DFT results

With r2SCAN+rVV10, we obtain for NaPbLaF6 [P3, no. 143] an average volume per atom of 14 Å^3/atom.